- clean α-Al2O3(0001) slab, surface Al atom (bonded to 3 O, and to F of the adsorbate; 0.3 Å above the adsorbate-free surface's top heavy atom; one of 3 alike) beside intact adsorbed TaF5, surface coverage 0.73 nm⁻²: r2SCAN+rVV10 shortest Al-O bond distance 1.70 Å, maximum Al–O bond length 1.80 Å, d(Al–F_ads) 1.79 Å